With r²SCAN, we obtain for a substitutional Co impurity at the Mg site (CoMg) in MgO in Fm-3m, #225 (net spin moment: 0 μB for charge +1, 1 μB for charge 0, metastable defect configuration for charge 0) (remark: the spin is unsure; a lower electronic state was found; such values missed their lab check) a structural relaxation energy of the q = +1 state from the atomic positions of the q = 0 state of 1.39 eV, an electron–phonon coupling strength (Huang–Rhys factor) in charge state +1, from the geometry of charge state 0 of 19, an effective harmonic phonon energy of the q = +1 potential energy curve in the +1/0 configuration coordinate diagram of 66 meV, a structural relaxation energy of the q = 0 state from the atomic positions of the q = +1 state of 1.53 eV, an electron–phonon coupling strength (Huang–Rhys factor) in charge state 0, from the geometry of charge state +1 of 21 and an effective harmonic phonon energy of the q = 0 potential energy curve in the +1/0 configuration coordinate diagram of 68 meV.

Calculations on a substitutional Na impurity at the Al site (NaAl) in 2H-AlN (net spin moment: 2 μB for charge 0, 1 μB for charge -1, metastable defect configuration for charge -1) with HSE06 (remark: such values missed their lab check) yield a structural relaxation energy of the q = 0 state from the atomic positions of the q = -1 state of 0.61 eV, an electron–phonon coupling strength (Huang–Rhys factor) in charge state 0, from the geometry of charge state -1 of 9.4, an effective harmonic phonon energy of the q = 0 potential energy curve in the 0/-1 configuration coordinate diagram of 54 meV, a structural relaxation energy of the q = -1 state from the atomic positions of the q = 0 state of 0.67 eV, an electron–phonon coupling strength (Huang–Rhys factor) in charge state -1, from the geometry of charge state 0 of 9.6 and an effective harmonic phonon energy of the q = -1 potential energy curve in the 0/-1 configuration coordinate diagram of 59 meV.

Calculations on a Ge–H defect pair (Ge_Si–H_i) in low quartz (SiO2) (spin-polarized, total moment 0 μB at charge state +1 and 1 μB at charge state 0) with HISS (remark: it has rearranged away from the named sites; one charge is never the lowest (negative U); such values missed their lab check) yield a structural relaxation energy of the q = +1 state from the atomic positions of the q = 0 state of 3.51 eV and a structural relaxation energy of the q = 0 state from the atomic positions of the q = +1 state of 2.76 eV.

Calculations on Be on Ga's site next to a vacancy of N in wurtzite GaN in P63mc (net spin 0 μB at charge +2 and 1 μB at charge +1) with HSE06 (remark: one charge is never the lowest (negative U); such values missed their lab check) yield a structural relaxation energy of the q = +2 state from the atomic positions of the q = +1 state of 0.96 eV, an electron–phonon coupling strength (Huang–Rhys factor) in charge state +2, from the geometry of charge state +1 of 43, an effective harmonic phonon energy of the q = +2 potential energy curve in the +2/+1 configuration coordinate diagram of 20 meV, a structural relaxation energy of the q = +1 state from the atomic positions of the q = +2 state of 1.04 eV, an electron–phonon coupling strength (Huang–Rhys factor) in charge state +1, from the geometry of charge state +2 of 42 and an effective harmonic phonon energy of the q = +1 potential energy curve in the +2/+1 configuration coordinate diagram of 22 meV.

Calculations on a Mg–C defect pair (Mg_Si–C_i) in 4H-SiC in P6_3mc, #186 (cubic-like Si lattice site (k), N↑ − N↓ = 1 at charge +1 and 0 at charge 0 (moments in μB), local-minimum but not lowest-energy structure at charge 0) with HISS (remark: it has rearranged away from the named sites; such values missed their lab check) yield a structural relaxation energy of the q = +1 state from the atomic positions of the q = 0 state of 0.84 eV, an electron–phonon coupling strength (Huang–Rhys factor) in charge state +1, from the geometry of charge state 0 of 15, an effective harmonic phonon energy of the q = +1 potential energy curve in the +1/0 configuration coordinate diagram of 52 meV, a structural relaxation energy of the q = 0 state from the atomic positions of the q = +1 state of 0.70 eV, an electron–phonon coupling strength (Huang–Rhys factor) in charge state 0, from the geometry of charge state +1 of 12 and an effective harmonic phonon energy of the q = 0 potential energy curve in the +1/0 configuration coordinate diagram of 52 meV.

Calculations on Tc on Zr's site in monoclinic ZrO2 in P21/c (net spin 1 μB at charge -2 and 2 μB at charge -3) with r²SCAN (remark: the spin is unsure; a lower electronic state was found; one charge is never the lowest (negative U); one charge would lose its carrier to a band; from an extrapolated curve; such values missed their lab check) yield a structural relaxation energy of the q = -3 state from the atomic positions of the q = -2 state of 1.97 eV.

Calculations on a substitutional Ni impurity at the B site (NiB) in zinc-blende BAs (spin-polarized, total moment 2 μB at charge state -1 and 1 μB at charge state -2) with HSE06 (remark: such values missed their lab check) yield a structural relaxation energy of the q = -1 state from the atomic positions of the q = -2 state of 0.15 eV, an electron–phonon coupling strength (Huang–Rhys factor) in charge state -1, from the geometry of charge state -2 of 7.6, an effective harmonic phonon energy of the q = -1 potential energy curve in the -1/-2 configuration coordinate diagram of 20 meV, a structural relaxation energy of the q = -2 state from the atomic positions of the q = -1 state of 0.13 eV, an electron–phonon coupling strength (Huang–Rhys factor) in charge state -2, from the geometry of charge state -1 of 6.7 and an effective harmonic phonon energy of the q = -2 potential energy curve in the -1/-2 configuration coordinate diagram of 19 meV.

Calculations on a substitutional N impurity at the O site (NO) in anatase TiO2 in I4_1/amd, #141 (net spin moment: 1 μB for charge +4, 2 μB for charge +3, metastable defect configuration for charge +4) with DD-r²SCAN (remark: it has rearranged away from the named sites; one charge is never the lowest (negative U); such values missed their lab check) yield a structural relaxation energy of the q = +4 state from the atomic positions of the q = +3 state of 2.27 eV.

With HSE06, we obtain for a substitutional vanadium impurity at the Ga site in zinc-blende GaSb (spin-polarized, total moment 2 μB at charge state 0 and 3 μB at charge state -1) (remark: such values missed their lab check) a structural relaxation energy of the q = 0 state from the atomic positions of the q = -1 state of 0.13 eV, an electron–phonon coupling strength (Huang–Rhys factor) in charge state 0, from the geometry of charge state -1 of 15, an effective harmonic phonon energy of the q = 0 potential energy curve in the 0/-1 configuration coordinate diagram of 9 meV, a structural relaxation energy of the q = -1 state from the atomic positions of the q = 0 state of 0.13 eV, an electron–phonon coupling strength (Huang–Rhys factor) in charge state -1, from the geometry of charge state 0 of 14 and an effective harmonic phonon energy of the q = -1 potential energy curve in the 0/-1 configuration coordinate diagram of 9 meV.

Calculations on a substitutional Cr impurity at the Al site (CrAl) in zinc-blende AlAs in F-43m, #216 (spin-polarized, total moment 3 μB at charge state 0 and 4 μB at charge state -1) with r²SCAN (remark: such values missed their lab check) yield a structural relaxation energy of the q = 0 state from the atomic positions of the q = -1 state of 0.18 eV, an electron–phonon coupling strength (Huang–Rhys factor) in charge state 0, from the geometry of charge state -1 of 10, an effective harmonic phonon energy of the q = 0 potential energy curve in the 0/-1 configuration coordinate diagram of 16 meV, a structural relaxation energy of the q = -1 state from the atomic positions of the q = 0 state of 0.17 eV, an electron–phonon coupling strength (Huang–Rhys factor) in charge state -1, from the geometry of charge state 0 of 9.8 and an effective harmonic phonon energy of the q = -1 potential energy curve in the 0/-1 configuration coordinate diagram of 15 meV.

Calculations on a substitutional Na impurity at the Ga site (NaGa) in monoclinic Ga2O3 (6-fold O-coordinated Ga site, mean distance 2.00 Å, total magnetic moment 1 μB for q = +1 and 0 μB for q = 0) with DD-r²SCAN (remark: such values missed their lab check) yield a structural relaxation energy of the q = +1 state from the atomic positions of the q = 0 state of 1.29 eV, an electron–phonon coupling strength (Huang–Rhys factor) in charge state +1, from the geometry of charge state 0 of 36, an effective harmonic phonon energy of the q = +1 potential energy curve in the +1/0 configuration coordinate diagram of 31 meV, a structural relaxation energy of the q = 0 state from the atomic positions of the q = +1 state of 1.44 eV, an electron–phonon coupling strength (Huang–Rhys factor) in charge state 0, from the geometry of charge state +1 of 35 and an effective harmonic phonon energy of the q = 0 potential energy curve in the +1/0 configuration coordinate diagram of 36 meV.

Calculations on an In–vacancy defect pair (InZn–VO) in wurtzite ZnO in P6_3mc, #186 (net spin moment: 0 μB for charge +3, 1 μB for charge +2, metastable defect configuration for charge +3) with r²SCAN (remark: one charge is never the lowest (negative U); the pair isn't bound at some charges; one charge would lose its carrier to a band; such values missed their lab check) yield a structural relaxation energy of the q = +3 state from the atomic positions of the q = +2 state of 0.64 eV, an electron–phonon coupling strength (Huang–Rhys factor) in charge state +3, from the geometry of charge state +2 of 51, an effective harmonic phonon energy of the q = +3 potential energy curve in the +3/+2 configuration coordinate diagram of 9 meV, a structural relaxation energy of the q = +2 state from the atomic positions of the q = +3 state of 1.11 eV, an electron–phonon coupling strength (Huang–Rhys factor) in charge state +2, from the geometry of charge state +3 of 68 and an effective harmonic phonon energy of the q = +2 potential energy curve in the +3/+2 configuration coordinate diagram of 14 meV.

Calculations on an Al vacancy defect (VAl) in theta-Al2O3 (at the Al site with 4 O neighbors (average distance 1.77 Å), spin moment 2 μB in the -1 charge state and 1 μB in the -2 charge state, with the -1 charge state in a metastable structure) with r²SCAN (remark: from an extrapolated curve; such values missed their lab check) yield a structural relaxation energy of the q = -1 state from the atomic positions of the q = -2 state of 0.71 eV and an electron–phonon coupling strength (Huang–Rhys factor) in charge state -1, from the geometry of charge state -2 of 11.

Calculations on a substitutional Mn impurity at the Si site (MnSi) in sinoite (Si2N2O) (spin-polarized, total moment 3 μB at charge state 0 and 4 μB at charge state -1) with r²SCAN (remark: such values missed their lab check) yield a structural relaxation energy of the q = 0 state from the atomic positions of the q = -1 state of 0.86 eV, an electron–phonon coupling strength (Huang–Rhys factor) in charge state 0, from the geometry of charge state -1 of 14, an effective harmonic phonon energy of the q = 0 potential energy curve in the 0/-1 configuration coordinate diagram of 51 meV, a structural relaxation energy of the q = -1 state from the atomic positions of the q = 0 state of 0.92 eV, an electron–phonon coupling strength (Huang–Rhys factor) in charge state -1, from the geometry of charge state 0 of 16 and an effective harmonic phonon energy of the q = -1 potential energy curve in the 0/-1 configuration coordinate diagram of 50 meV.

Calculations on a N–Pt defect pair (NSi–PtSi) in Si-I (spin-polarized, total moment 0 μB at charge state +1 and 1 μB at charge state 0) with r²SCAN (remark: one charge is never the lowest (negative U); such values missed their lab check) yield a structural relaxation energy of the q = +1 state from the atomic positions of the q = 0 state of 0.10 eV, an electron–phonon coupling strength (Huang–Rhys factor) in charge state +1, from the geometry of charge state 0 of 4.4, an effective harmonic phonon energy of the q = +1 potential energy curve in the +1/0 configuration coordinate diagram of 22 meV, a structural relaxation energy of the q = 0 state from the atomic positions of the q = +1 state of 0.08 eV, an electron–phonon coupling strength (Huang–Rhys factor) in charge state 0, from the geometry of charge state +1 of 3.5 and an effective harmonic phonon energy of the q = 0 potential energy curve in the +1/0 configuration coordinate diagram of 22 meV.

With HSE06, we obtain for a Hf–vacancy defect pair (HfSi–VN) in β-Si3N4 (3-fold Si-coordinated N site, mean distance 1.73 Å, total magnetic moment 0 μB for q = +1 and 1 μB for q = 0) (remark: such values missed their lab check) a structural relaxation energy of the q = +1 state from the atomic positions of the q = 0 state of 0.83 eV, an electron–phonon coupling strength (Huang–Rhys factor) in charge state +1, from the geometry of charge state 0 of 21, an effective harmonic phonon energy of the q = +1 potential energy curve in the +1/0 configuration coordinate diagram of 33 meV, a structural relaxation energy of the q = 0 state from the atomic positions of the q = +1 state of 0.88 eV, an electron–phonon coupling strength (Huang–Rhys factor) in charge state 0, from the geometry of charge state +1 of 21 and an effective harmonic phonon energy of the q = 0 potential energy curve in the +1/0 configuration coordinate diagram of 35 meV.

Calculations on Zr at a substitutional site (ZrC) in C in Fd-3m, #227 (spin-polarized, total moment 1 μB at charge state +1 and 0 μB at charge state 0) with HSE06 (remark: such values missed their lab check) yield a structural relaxation energy of the q = +1 state from the atomic positions of the q = 0 state of 0.27 eV, an electron–phonon coupling strength (Huang–Rhys factor) in charge state +1, from the geometry of charge state 0 of 7.4, an effective harmonic phonon energy of the q = +1 potential energy curve in the +1/0 configuration coordinate diagram of 36 meV, a structural relaxation energy of the q = 0 state from the atomic positions of the q = +1 state of 0.32 eV, an electron–phonon coupling strength (Huang–Rhys factor) in charge state 0, from the geometry of charge state +1 of 8.1 and an effective harmonic phonon energy of the q = 0 potential energy curve in the +1/0 configuration coordinate diagram of 40 meV.

With HSE06, we obtain for a substitutional Sr impurity at the Hf site (SrHf) in HfZrO4 in Pc, #7 (spin-polarized, total moment 0 μB at charge state 0 and 1 μB at charge state -1) (remark: a lower electronic state was found; one charge is never the lowest (negative U); such values missed their lab check) a structural relaxation energy of the q = 0 state from the atomic positions of the q = -1 state of 2.24 eV, an electron–phonon coupling strength (Huang–Rhys factor) in charge state 0, from the geometry of charge state -1 of 61, an effective harmonic phonon energy of the q = 0 potential energy curve in the 0/-1 configuration coordinate diagram of 34 meV and an effective harmonic phonon energy of the q = -1 potential energy curve in the 0/-1 configuration coordinate diagram of 24 meV.

Calculations on an In interstitial (In_i) in cubic InP in F-43m, #216 (spin-polarized, total moment 1 μB at charge state +2 and 0 μB at charge state +1) with DD-r²SCAN (remark: such values missed their lab check) yield a structural relaxation energy of the q = +2 state from the atomic positions of the q = +1 state of 0.20 eV, an electron–phonon coupling strength (Huang–Rhys factor) in charge state +2, from the geometry of charge state +1 of 8.2, an effective harmonic phonon energy of the q = +2 potential energy curve in the +2/+1 configuration coordinate diagram of 23 meV, a structural relaxation energy of the q = +1 state from the atomic positions of the q = +2 state of 0.17 eV, an electron–phonon coupling strength (Huang–Rhys factor) in charge state +1, from the geometry of charge state +2 of 7.2 and an effective harmonic phonon energy of the q = +1 potential energy curve in the +2/+1 configuration coordinate diagram of 22 meV.

Calculations on F on O's site in α-quartz GeO2 in P3121 (net spin 0 μB at charge +1 and 1 μB at charge 0) with HSE06 (remark: one charge is never the lowest (negative U); such values missed their lab check) yield a structural relaxation energy of the q = +1 state from the atomic positions of the q = 0 state of 2.43 eV.

Calculations on a Sn–vacancy defect pair (SnGa–VGa) in InGaZnO4 in P2/m, #10 (cation-ordered structure, total magnetic moment 1 μB for q = -1 and 0 μB for q = -2) with HSE06 (remark: one charge is never the lowest (negative U); such values missed their lab check) yield a structural relaxation energy of the q = -1 state from the atomic positions of the q = -2 state of 0.75 eV, an electron–phonon coupling strength (Huang–Rhys factor) in charge state -1, from the geometry of charge state -2 of 25, an effective harmonic phonon energy of the q = -1 potential energy curve in the -1/-2 configuration coordinate diagram of 23 meV, a structural relaxation energy of the q = -2 state from the atomic positions of the q = -1 state of 1.18 eV, an electron–phonon coupling strength (Huang–Rhys factor) in charge state -2, from the geometry of charge state -1 of 35 and an effective harmonic phonon energy of the q = -2 potential energy curve in the -1/-2 configuration coordinate diagram of 30 meV.

Calculations on Rh on Al's site in luzonite Ga3AlAs4 in P-43m (an ordered alloy) with HSE06 (remark: a lower state may be missing; a charge may not be stable; unreliable, as a larger cell changes the relaxation energy greatly) yield a reorganization energy for electron capture by the q = +1 defect of 0.21 eV and an average phonon energy ⟨ħω⟩ for electron trapping at a defect of charge +1 of 18 meV.

Calculations on Zr on Hf's site in HfO2 in Pca21 (net spin 0 μB at charge 0 and 1 μB at charge -1) with HSE06 (remark: from an extrapolated curve; such values missed their lab check) yield a structural relaxation energy of the q = -1 state from the atomic positions of the q = 0 state of 0.75 eV and an electron–phonon coupling strength (Huang–Rhys factor) in charge state -1, from the geometry of charge state 0 of 17.

With HISS, we obtain for a N–vacancy defect pair (NO–VO) in cubic In2O3 (net spin moment: 0 μB for charge +3, 1 μB for charge +2, metastable defect configuration for charge +2) (remark: one charge is never the lowest (negative U); the pair isn't bound at some charges; such values missed their lab check) a structural relaxation energy of the q = +3 state from the atomic positions of the q = +2 state of 0.75 eV, an electron–phonon coupling strength (Huang–Rhys factor) in charge state +3, from the geometry of charge state +2 of 25, an effective harmonic phonon energy of the q = +3 potential energy curve in the +3/+2 configuration coordinate diagram of 24 meV and an effective harmonic phonon energy of the q = +2 potential energy curve in the +3/+2 configuration coordinate diagram of 19 meV.

Calculations on a substitutional N impurity at the O site (NO) in hexagonal La2O3 (net spin moment: 1 μB for charge +6, 0 μB for charge +5, metastable defect configuration for charge +5) with r²SCAN (remark: it has rearranged away from the named sites; one charge is never the lowest (negative U); an unsure charge correction; one charge would lose its carrier to a band; from an extrapolated curve; such values missed their lab check) yield a structural relaxation energy of the q = +6 state from the atomic positions of the q = +5 state of 2.20 eV.

Calculations on a substitutional N impurity at the O site (NO) in cubic Sc2O3 (spin-polarized, total moment 1 μB at charge state 0 and 0 μB at charge state -1) with HSE06 (remark: such values missed their lab check) yield a structural relaxation energy of the q = 0 state from the atomic positions of the q = -1 state of 1.13 eV, an electron–phonon coupling strength (Huang–Rhys factor) in charge state 0, from the geometry of charge state -1 of 20, an effective harmonic phonon energy of the q = 0 potential energy curve in the 0/-1 configuration coordinate diagram of 50 meV, a structural relaxation energy of the q = -1 state from the atomic positions of the q = 0 state of 1.19 eV, an electron–phonon coupling strength (Huang–Rhys factor) in charge state -1, from the geometry of charge state 0 of 20 and an effective harmonic phonon energy of the q = -1 potential energy curve in the 0/-1 configuration coordinate diagram of 55 meV.

Calculations on Sn on Y's site in cubic Y2O3 in Ia-3 (on the Y site with 6 O neighbours at a mean 2.28 Å, net spin 0 μB at charge +1 and 1 μB at charge 0) with HSE06 (remark: one charge is never the lowest (negative U); such values missed their lab check) yield a structural relaxation energy of the q = +1 state from the atomic positions of the q = 0 state of 1.57 eV, an electron–phonon coupling strength (Huang–Rhys factor) in charge state +1, from the geometry of charge state 0 of 27, an effective harmonic phonon energy of the q = +1 potential energy curve in the +1/0 configuration coordinate diagram of 56 meV and an effective harmonic phonon energy of the q = 0 potential energy curve in the +1/0 configuration coordinate diagram of 44 meV.

With HISS, we obtain for Bi on Ga's site in zinc-blende GaAs in F-43m (net spin 0 μB at charge +2 and 1 μB at charge +1) (remark: such values missed their lab check) a structural relaxation energy of the q = +2 state from the atomic positions of the q = +1 state of 0.14 eV, an electron–phonon coupling strength (Huang–Rhys factor) in charge state +2, from the geometry of charge state +1 of 6.4, an effective harmonic phonon energy of the q = +2 potential energy curve in the +2/+1 configuration coordinate diagram of 21 meV, a structural relaxation energy of the q = +1 state from the atomic positions of the q = +2 state of 0.15 eV, an electron–phonon coupling strength (Huang–Rhys factor) in charge state +1, from the geometry of charge state +2 of 6.8 and an effective harmonic phonon energy of the q = +1 potential energy curve in the +2/+1 configuration coordinate diagram of 22 meV.

With r²SCAN, we obtain for a C–S defect pair (CGe–SGe) in diamond-cubic Ge in Fd-3m, #227 (spin-polarized, total moment 1 μB at charge state +1 and 0 μB at charge state 0) (remark: such values missed their lab check) a structural relaxation energy of the q = +1 state from the atomic positions of the q = 0 state of 0.07 eV, an electron–phonon coupling strength (Huang–Rhys factor) in charge state +1, from the geometry of charge state 0 of 3.6, an effective harmonic phonon energy of the q = +1 potential energy curve in the +1/0 configuration coordinate diagram of 20 meV, a structural relaxation energy of the q = 0 state from the atomic positions of the q = +1 state of 0.08 eV, an electron–phonon coupling strength (Huang–Rhys factor) in charge state 0, from the geometry of charge state +1 of 3.6 and an effective harmonic phonon energy of the q = 0 potential energy curve in the +1/0 configuration coordinate diagram of 22 meV.

Calculations on a substitutional Pb impurity at the Zn site (PbZn) in zinc-blende ZnSe (spin-polarized, total moment 0 μB at charge state +2 and 1 μB at charge state +1) with r²SCAN (remark: such values missed their lab check) yield a structural relaxation energy of the q = +2 state from the atomic positions of the q = +1 state of 0.27 eV, an electron–phonon coupling strength (Huang–Rhys factor) in charge state +2, from the geometry of charge state +1 of 14, an effective harmonic phonon energy of the q = +2 potential energy curve in the +2/+1 configuration coordinate diagram of 19 meV, a structural relaxation energy of the q = +1 state from the atomic positions of the q = +2 state of 0.34 eV, an electron–phonon coupling strength (Huang–Rhys factor) in charge state +1, from the geometry of charge state +2 of 16 and an effective harmonic phonon energy of the q = +1 potential energy curve in the +2/+1 configuration coordinate diagram of 20 meV.